| Formula | Case | Method | Remark | Result |
|---|---|---|---|---|
| Si2H6* → SiH3SiH2* + H* on Ir(111) precovered with 7.8 Si/nm² | A = 1.03 nm² | harmonic transition-state theory on r²SCAN+rVV10//rev-vdW-DF2 | the same calculation in rev-vdW-DF2 missed its lab check on clean surfaces' barriers | log10 of the forward rate constant in s⁻¹ at 200 °C 10.1; log10 of the forward rate constant in s⁻¹ at 300 °C 10.4; log10 of the forward rate constant in s⁻¹ at 400 °C 10.6; log10(k_rev/s⁻¹) at 300 °C, per site at unit coverages -0.8; log10 of the probability of reaction per surface impingement from the gas at 300 °C -1.5 |
| wurtzite AlN with Mg on 16.7% of the cation sites and Hf on 16.7% of the cation sites | (0001) film at +3% biaxial strain, one quasi-random Al32Mg8Hf8N48 cell | r²SCAN+rVV10 | - | volume per cation 23.30 Å^3; unit-cell c/a ratio 1.454; mean dimensionless internal parameter, u 0.4075; σ_in-plane, mean (+ tensile, − compressive) 8.2 GPa |
| a-SiO2 with OH coverage of 4.1 nm⁻² | C atom (in a molecule with no bond to the surface; bonded to 2 H, O and C) of intact adsorbed EtOH, adsorbed at a surface density of 0.69 × 10¹⁴ per cm² | PBEsol ΔSCF on r²SCAN+rVV10 geometries | not checked against measurements; one small patch, and a learned potential made the glass; the surface is metastable, as it has a lower form | core-level C 1s binding-energy shift (relative to C bonded to 2 H, O and C in gaseous EtOH) -0.27 eV |
| m-ZrO2 (111) slab in vacuum (P21/c, 5 cation layers) | 1 HCl(ads) per side per cell, cell area 49 Å² | r²SCAN+rVV10 | not checked against measurements | bond length averaged over surface chlorine atoms attached to 1 cation 2.50 Å; ⟨q_Bader⟩ for surface Cl coordinated by 1 cation -0.69 e; mean cation–O bond length for 2-coordinate O at the surface 2.02 Å; average net atomic charge (Bader) of surface oxygen with 2 cation neighbors -1.27 e; mean cation–O bond length for 3-coordinate O at the surface 2.14 Å; average net atomic charge (Bader) of surface oxygen with 3 cation neighbors -1.32 e |